crystal	space group	case	theory	remark	net moment [μB per atom]
SnIn2CoAu4	Pmm2, #25	-	PBE	-	0.25
VTaPtS6	-	isolated sheet	r²SCAN	-	0.22
gadolinium sesquioxide	P-3m1, #164	using the La2O3 cell parameters	LDA (VWN)	-	2.80
Na2Mn3VO8	R-3m	at 2 GPa	LDA	-	0.67
Ga3V	Pm-3n, #223	under 15 GPa	PBEsol	not the ground state; doubtful	0.10
PbMnCl6	Pmma	-	vdW-DF-cx	-	0.49
AlFeLa2O6	P4/mmm, #123	-	rSCAN	-	0.47
PdCo2	P4/mmm, #123	using the Co2Cu cell parameters	TPSS	-	1.37